DFT results

Compound & Space group & Method & Shear modulus of elasticity [GPa] & Elastic modulus (E) [GPa] \\
\hline
Co6MgGe6 & P6/mmm, No. 191 & DFT-r2SCAN & 102 & 257 \\